1. reaction AlFI₂(g) → AlI₂(g) + F(g): B2GP-PLYP-D3(BJ)//ωB97X-D3(BJ) (remark: not checked against measurements) bond dissociation energy at 0 K 6.38 eV
2. the gas-phase dissociation Rh(NMe2)2 → Rh(NMe2) + NMe2: r²SCAN-D4//ωB97X-D3(BJ) (remark: not checked against measurements) bond dissociation energy at 0 K 2.74 eV
3. reaction Ta(CF₃)Cl₄(g) → Ta(CF₃)Cl₃(g) + Cl(g): B2GP-PLYP-D3(BJ)//ωB97X-D3(BJ) (remark: not checked against measurements) bond dissociation energy at 0 K 3.83 eV
4. reaction SiH(NiPr₂)(g) → SiH(g) + NiPr₂(g): ωB97M-V//ωB97X-D3(BJ) (remark: not checked against measurements) bond dissociation energy at 0 K 4.05 eV